First-principles data

RuZn2Si [P63/mmc] by r2SCAN meta-GGA → states at the Fermi level 0.37 per eV per atom
cesium zinc rhodium fluoride (CsZnRhF6) [#74] by r2SCAN+SOC → valence spin splitting 0.00 meV, valence spin splitting coefficient α 0.00 eV Å, conduction spin splitting 0.00 meV, conduction spin splitting coefficient α 0.00 eV Å
Zr4PdSi [P4/mcc] by r2SCAN meta-GGA → field gradient Vzz (Zr) 4.58 ×10²¹ V/m², field gradient's asymmetry (Zr) 0.67, quadrupole coupling size (Zr) 19.5 MHz, highest NQR line (Zr) 5.45 MHz, field gradient Vzz (Pd) -6.82 ×10²¹ V/m², field gradient's asymmetry (Pd) 0.00
intermetallic BaFe2Ga9 [#191] by r2SCAN meta-GGA → interband ε2 (0.5 eV) 26, interband ε2 (0.75 eV) 28, interband ε2 (1 eV) 31, interband ε2 (1.25 eV) 34, interband ε2 (1.5 eV) 36, interband ε2 (2 eV) 41